First-principles data

1. amorphous indium gallium zinc oxide with an atomic ratio of In:Ga:Zn = 2:2:1, O atom (bonded to 2 Ga and 1 Zn; 3.88 Å from the defect) at interstitial H (charge -1; as a hydroxyl; nearest metals Zn at 2.5 Å, Ga at 2.5 Å, In at 2.7 Å, Ga at 2.8 Å and Ga at 2.8 Å): LAK on r2SCAN geometries (remark: such values missed their lab check; a learned potential made the glass; metals trap two of the electrons, and in HSE06 such forms are almost never as stable as charge +1) C_Q(¹⁷O) 5.10 MHz